According to DFT (r2SCAN), the (11-1) facet of Cu2HgGeSeS3 (Cm) has a γ_surf of 0.43 J/m².
At the DFT (r2SCAN) level, the (11-21) facet of SmCo4Cu (P-6m2) shows a γ_surf of 1.76 J/m².
At the DFT (r2SCAN) level, the (001) facet of Ag4HgGe2S7 (Cc) shows a γ_surf of 0.31 J/m².
According to DFT (r2SCAN), the (100) facet of rock-salt calcium oxide (Fm-3m) has a γ_surf of 0.79 J/m². As measured, CaO (Fm-3m) has a mean surface energy of 1.31 J/m² (heat of solution).
At the DFT (r2SCAN) level, the (101) facet of MgAlH5 (C222_1) shows a γ_surf of 0.54 J/m².
According to r2SCAN+rVV10, the (110) surface of BiO2 (C2/c) has a γ_surf of 0.85 J/m².
At the DFT-PBEsol level, the (10-11) surface of C14 TiZn2 (P63/mmc) shows a γ_surf of 1.87 J/m².
According to DFT (r2SCAN), the (110) surface of TiV5 (C2/m) has a γ_surf of 2.44 J/m².
According to DFT (r2SCAN), the (110) facet of Sc4AuCd3 (P4/mmm) has a γ_surf of 1.24 J/m².
According to DFT (r2SCAN), the (103) surface of NaPd5Si2 (Immm) has a γ_surf of 1.17 J/m².
At the DFT (r2SCAN) level, the (131) surface of PrNiHg (Cmcm) (no spin) shows a γ_surf of 0.94 J/m².
According to r2SCAN+U, the (10-12) facet of Mg2Mn3O8 (P6_3mc) (remark: may be polar) has a γ_surf of 1.43 J/m².